Simulation summary

According to r²SCAN-L, AgScS2 in P3m1, No. 156 has a hole mass (harmonic mean over directions) of 0.496 m_e.
At the PET-OMat-S (machine-learned potential) level, Ga2B4As3Sb3 in P3m1, No. 156 (+2% equibiaxial strain in (0001)) (remark: without LO-TO splitting) shows a top optical phonon of 629 cm⁻¹.
At the BEEF-vdW level, MgCdPd3Si in R3m, No. 160 shows a density of states within about 0.4 eV of the Fermi level of 0.297 states/eV per atom.
According to LAK, PdAgO2 in Pmmm, No. 47 ((001) plane strained biaxially by +2%, remaining dimensions unchanged) has a density of states within about 0.2 eV of the Fermi level of 0.427 states/eV per atom, a mean Fermi velocity of 3.202 10⁵ m/s, an energy relative to the unstrained cell of 7.625 meV/atom and a mean in-plane stress, positive in tension of 4.459 GPa.
According to GFN1-xTB (tight binding), In3Al2NP4 in Imm2, No. 44 has a shear modulus (Hill average) of 29.97 GPa, a Young's modulus (Hill average) of 78.45 GPa, a Poisson's ratio (Hill average) of 0.309, a Vickers hardness (empirical estimate) of 4.526 GPa, a longitudinal speed of sound in a polycrystal of 5.181 km/s and a transverse speed of sound in a polycrystal of 2.726 km/s.
According to DFT-HSE06, MgSnO3 (magnesium metastannate) in P21/m, No. 11 has a lattice constant a of 5.396 Å, a lattice constant b of 3.236 Å, a lattice constant c of 7.823 Å, a density of 4.871 g/cm³, a mean distance to the nearest neighbour of 1.994 Å and a β of the conventional cell of 107.6 °.
According to DFT-PBEsol, Zn2PS4 in I-42m has a density of states within about 0.2 eV of the Fermi level of 0.428 states/eV per atom.
At the DFT-HSE06 level, Ti4WCo3 in P4/mmm, No. 123 (remark: without LO-TO splitting) shows a top optical phonon of 325 cm⁻¹.